We ran r2SCAN on a neutral Al-on-La antisite in La2Pd4AuAl3 in P-4m2 (40-atom cell, from the pure elements) and found that its formation energy E_f is 2.52 eV. We ran r2SCAN on a neutral N interstitial in Ag2GaAl6 in C2/m (27-atom cell, from the pure elements) and found that its formation energy E_f is -0.57 eV. We ran PBEsol on neutral antisite P on the Ag sublattice (P_{Ag}) in Ca2AgZn2P3 in P63/mmc, #194 (vs. pure elements, 48 atoms/cell) and found that its formation energy E_f is 0.92 eV. We ran r2SCAN on the neutral Hg self-interstitial (Hg_{i}) in Cd4HgS2Se3 in P1, #1 (vs. pure elements, 30 atoms/cell) and found that its formation energy E_f is 2.13 eV. We ran PET-MAD-S 1.6 (machine-learned potential) on a neutral H interstitial (H_{i}) in HfPt4Se10 in P-3m1, #164 (vs. pure elements, 45 atoms/cell) (remark: doubtful: it includes the strain energy of another functional's geometry) and found that its formation energy E_f is 1.00 eV. We ran PBEsol on a neutral vacant Al site (Va_{Al}) (7-fold site) in CaFe2Al3 in Cmcm, #63 (vs. pure elements, 24 atoms/cell) and found that its formation energy E_f is 2.76 eV. We ran PBEsol on a neutral vacant Ge site (Va_{Ge}) (site 2 of 3) in Si6CGe5 in C222, #21 (vs. pure elements, 24 atoms/cell) and found that its formation energy E_f is 2.84 eV. We ran r2SCAN on a neutral vacant P site (Va_{P}) (site 1 of 2) in In4P3As in P-4m2, #115 (vs. pure elements, 32 atoms/cell) (remark: doubtful) and found that its formation energy E_f is 2.90 eV. We ran PBEsol+D3 on a neutral O vacancy (site 1 of 4) in RbLiCd3O4 in Cm (27-atom cell, from the pure elements) (remark: doubtful: it includes the strain energy of another functional's geometry) and found that its formation energy E_f is 3.22 eV. When neutral antisite Ni on the Bi sublattice (Ni_{Bi}) in Ni2In2Bi in P3m1, #156 (vs. pure elements, 30 atoms/cell) is calculated with MS-PBEl (remark: doubtful: it includes the strain energy of another functional's geometry), the formation energy E_f is 0.01 eV. When a neutral vacant La site (Va_{La}) in MgLa2Ni3Sb4 in P-4m2, #115 (vs. pure elements, 30 atoms/cell) is calculated with PET-OMat-S (machine-learned potential), the formation energy E_f is 3.16 eV. We ran MACE-MPA-0 (machine-learned potential) on a neutral O interstitial (O_{i}) in Sc2Se3 (scandium(III) selenide) in P-31c, #163 (40-atom supercell, Se-rich conditions) and found that its formation energy E_f is -1.65 eV. When a neutral H interstitial (H_{i}) in In3AlSb4 in P-1, #2 (vs. pure elements, 32 atoms/cell) is calculated with r2SCAN+SOC (remark: doubtful: it includes the strain energy of another functional's geometry), the formation energy E_f is 0.81 eV. When the neutral Mg self-interstitial (Mg_{i}) in SrMg4In8 in C2/m, #12 (vs. pure elements, 26 atoms/cell) is calculated with r2SCAN, the formation energy E_f is 0.90 eV. When a neutral C interstitial (C_{i}) in PtCu3Zn4 in Pmma, #51 (vs. pure elements, 32 atoms/cell) is calculated with optB88-vdW (remark: doubtful: it includes the strain energy of another functional's geometry), the formation energy E_f is 3.14 eV. When neutral antisite Mg on the Sn sublattice (Mg_{Sn}) in MgGaSnN3 in Cc, #9 (vs. pure elements, 36 atoms/cell) is calculated with r2SCAN, the formation energy E_f is 1.82 eV. We ran SevenNet-l3i5 (machine-learned potential) on neutral antisite S on the Tl sublattice (S_{Tl}) in NaTlS3 in Cm, #8 (vs. pure elements, 30 atoms/cell) and found that its formation energy E_f is 1.16 eV. We ran r2SCAN on a neutral C interstitial (C_{i}) in Ru6Pt in C2/m, #12 (35-atom supercell, Ru-rich conditions) and found that its formation energy E_f is 0.32 eV. When neutral antisite Al on the Rh sublattice (Al_{Rh}) in BaRhAl6 in P4/mmm, #123 (vs. pure elements, 32 atoms/cell) is calculated with SCAN+rVV10 (remark: doubtful: it includes the strain energy of another functional's geometry), the formation energy E_f is 2.44 eV. When a neutral vacant Zr site (Va_{Zr}) (site 1 of 2) in Zr4AsN2S in P-6m2, #187 (vs. pure elements, 32 atoms/cell) is calculated with r2SCAN+SOC (remark: doubtful: it includes the strain energy of another functional's geometry), the formation energy E_f is 1.89 eV. We ran r2SCAN on a neutral N vacancy in HgZnC4N4S4 in P1 (28-atom cell, from the pure elements) and found that its formation energy E_f is 2.67 eV. When a neutral vacant Mg site (Va_{Mg}) in CaMgGe in P31m, #157 (vs. pure elements, 27 atoms/cell) is calculated with PBEsol, the formation energy E_f is 1.65 eV. We ran TPSS on a neutral Y-on-Pd antisite in Y2PdAuAl4 in Amm2 (32-atom cell, from the pure elements) (remark: doubtful: it includes the strain energy of another functional's geometry) and found that its formation energy E_f is 4.03 eV. When a neutral vacant In site (Va_{In}) in Ba2In2O5 (barium indate) in C2/c, #15 (vs. pure elements, 36 atoms/cell) is calculated with PET-OMat-S (machine-learned potential), the formation energy E_f is 6.13 eV.